SCAN run on Al8N2P4SbAs in Amm2, no. 38, uniaxial [001] strain of -2.25% finished: density of electronic states g(E) within roughly 0.4 eV on either side of the Fermi level = 0.040 states/eV per atom
DFT (PBEsol) run on Sc3C2Ge in P6_3/mmc, no. 194, -2.25% (11-20) biaxial strain, out-of-plane dimension fixed finished: density of electronic states g(E) within roughly 0.4 eV on either side of the Fermi level = 0.571 states/eV per atom, strain energy = 11.72 meV per atom, mean in-plane stress σ∥ (positive = tensile) = -5.968 GPa
mTASK run on ScNi3Ga2 in P6_3/mmc, no. 194, uniaxial [0001] strain of -3% finished: density of electronic states g(E) within roughly 0.4 eV on either side of the Fermi level = 0.418 states/eV per atom
DFT (PBEsol) run on W2Mo2NbCrC6 in Cm, -3.6% biaxial strain in the (001) plane, other dimensions held finished: density of electronic states g(E) within roughly 0.4 eV on either side of the Fermi level = 0.319 states/eV per atom, strain energy = 81.39 meV per atom, mean in-plane stress σ∥ (positive = tensile) = -39.14 GPa
vdW-DF3-opt2 run on Ca3Ag2Sn2As4 in P-3m1, no. 164, +1% (0001) biaxial strain finished: density of electronic states g(E) within roughly 0.4 eV on either side of the Fermi level = 0.154 states/eV per atom
rMS-RPBEl run on Y3Pd2Al7 in R-3m, no. 166, under uniaxial strain of +2% in the [0001] direction, other dimensions fixed finished: density of electronic states g(E) within roughly 0.4 eV on either side of the Fermi level = 0.467 states/eV per atom, strain energy = 4.135 meV per atom, σ (uniaxial, tension positive) = 3.543 GPa
hybrid DFT (HSE06) run on VO in I-4m2 finished: density of electronic states g(E) within roughly 0.4 eV on either side of the Fermi level = 0.303 states/eV per atom, largest single-site spin moment (m_max) = 1.797 μ_B
DFT (PBEsol) run on W2VO6 in P4_2/mnm, no. 136 finished: density of electronic states g(E) within roughly 0.4 eV on either side of the Fermi level = 0.443 states/eV per atom, spin polarization ratio near the Fermi energy = 29.58 %, largest single-site spin moment (m_max) = 1.116 μ_B
DFT (r2SCAN) run on LiRuO3 in R-3c, no. 167 finished: density of electronic states g(E) within roughly 0.4 eV on either side of the Fermi level = 0.607 states/eV per atom
HSE06+D3(BJ) run on Pt4S5Te3 in Pm, no. 6, shear strain of +4.5% between the [100] and [010] directions finished: density of electronic states g(E) within roughly 0.4 eV on either side of the Fermi level = 0.140 states/eV per atom
hybrid DFT (HSE06) run on Au6In5 in C2/m, no. 12, under uniaxial strain of -4.5% in the [100] direction, other dimensions fixed finished: density of electronic states g(E) within roughly 0.4 eV on either side of the Fermi level = 0.278 states/eV per atom, strain energy = 24.34 meV per atom, σ (uniaxial, tension positive) = -8.735 GPa
rMS-RPBEl run on Fe3AlGe2 in P6/mmm, no. 191, (0001)-layered antiferromagnetic order finished: density of electronic states g(E) within roughly 0.4 eV on either side of the Fermi level = 0.434 states/eV per atom, largest single-site spin moment (m_max) = 1.737 μ_B
DFT (LDA) run on MoPdSe4 in P2_1/c, no. 14 finished: density of electronic states g(E) within roughly 0.4 eV on either side of the Fermi level = 0.601 states/eV per atom
DFT (PBEsol) run on Nb2VMn3 in P6_3/mmc, no. 194, all spins aligned parallel finished: density of electronic states g(E) within roughly 0.4 eV on either side of the Fermi level = 1.438 states/eV per atom, spin polarization ratio near the Fermi energy = 5.17 %
DFT (LDA) run on Fe13Ge3 in Pm-3m, no. 221 finished: density of electronic states g(E) within roughly 0.4 eV on either side of the Fermi level = 1.021 states/eV per atom, spin polarization ratio near the Fermi energy = -11.92 %, largest single-site spin moment (m_max) = 2.396 μ_B
rMS-RPBEl run on TiW2Mo4Al in R3m, no. 160, ordered R3m structure with 50% unlike-atom pairs finished: density of electronic states g(E) within roughly 0.4 eV on either side of the Fermi level = 0.861 states/eV per atom
HSEsol run on Pd4CoIr7 in C2, no. 5 finished: density of electronic states g(E) within roughly 0.4 eV on either side of the Fermi level = 0.693 states/eV per atom, spin polarization ratio near the Fermi energy = 1.98 %, largest single-site spin moment (m_max) = 2.422 μ_B
DFT (r2SCAN) run on VMoB3 in Cmcm, no. 63 finished: density of electronic states g(E) within roughly 0.4 eV on either side of the Fermi level = 0.365 states/eV per atom, E − E(C2/m ordering) = 44.00 meV per atom
optPBE-vdW run on Ag3Cu3Pt in Cmcm finished: density of electronic states g(E) within roughly 0.4 eV on either side of the Fermi level = 0.307 states/eV per atom
SG4 run on V2Ru4ZnSi in P4/nmm, no. 129, +4.5% (100) biaxial strain finished: density of electronic states g(E) within roughly 0.4 eV on either side of the Fermi level = 0.425 states/eV per atom
DFT (PBEsol) run on InGaNAs in Pm, no. 6 finished: density of electronic states g(E) within roughly 0.4 eV on either side of the Fermi level = 0.152 states/eV per atom
DFT (PBEsol) run on Fe14CoCd in Cmmm, no. 65, +2.4% (001) biaxial strain finished: density of electronic states g(E) within roughly 0.4 eV on either side of the Fermi level = 0.919 states/eV per atom, spin polarization ratio near the Fermi energy = 1.68 %, largest single-site spin moment (m_max) = 2.435 μ_B, mean in-plane stress σ∥ (positive = tensile) = 6.583 GPa
DFT (PBEsol) run on Hf2RuAl3 in P6_3/mmc, no. 194, uniaxial [11-20] strain of +1.2% finished: density of electronic states g(E) within roughly 0.4 eV on either side of the Fermi level = 0.761 states/eV per atom, strain energy = 1.426 meV per atom, σ (uniaxial, tension positive) = 2.353 GPa
DFT (r2SCAN) run on C12H12Cl4AuN2 in P-1, no. 2 finished: density of electronic states g(E) within roughly 0.4 eV on either side of the Fermi level = 0.124 states/eV per atom
DFT (r2SCAN) run on SnGeSi7C3 in Cm, no. 8, -1.5% (001) biaxial strain finished: density of electronic states g(E) within roughly 0.4 eV on either side of the Fermi level = 0.158 states/eV per atom, strain energy = 4.991 meV per atom, mean in-plane stress σ∥ (positive = tensile) = -3.378 GPa
TM run on Mn16SnGe in C2/m, no. 12 (remark: doubtful: the average over energy may be far from the value at the Fermi level itself, and can even change the other way) finished: density of electronic states g(E) within roughly 0.4 eV on either side of the Fermi level = 1.166 states/eV per atom
rev-vdW-DF2 run on SnMo3S2Se6 in P-6m2, no. 187 finished: density of electronic states g(E) within roughly 0.4 eV on either side of the Fermi level = 0.203 states/eV per atom
hybrid DFT (HSE06) run on BaAlAsPO8 in P3m1, no. 156, shear strain of +1.8% between the [1-100] and [0001] directions finished: density of electronic states g(E) within roughly 0.4 eV on either side of the Fermi level = 0.436 states/eV per atom, strain energy = -0.179 meV per atom, σ_shear = 0.130 GPa
DFT (r2SCAN) run on Cu2CdGeS2Te2 in Ama2, no. 40, +0.8% (100) biaxial strain finished: density of electronic states g(E) within roughly 0.4 eV on either side of the Fermi level = 0.115 states/eV per atom, strain energy = 1.039 meV per atom, mean in-plane stress σ∥ (positive = tensile) = 0.910 GPa
DFT (PBEsol) run on ZrCu2Ni2In in P-4m2, no. 115, using the YCu2Ni2In cell parameters (remark: doubtful: the average over energy may be far from the value at the Fermi level itself, and can even change the other way) finished: density of electronic states g(E) within roughly 0.4 eV on either side of the Fermi level = 0.665 states/eV per atom
DFT (LDA) run on HfZr2NbO8 in I4/mmm (remark: doubtful: a missing or small moment may come from starting with too little spin, or none) finished: density of electronic states g(E) within roughly 0.4 eV on either side of the Fermi level = 0.393 states/eV per atom
WC run on HfRuSi in Pnma, no. 62 finished: density of electronic states g(E) within roughly 0.4 eV on either side of the Fermi level = 0.447 states/eV per atom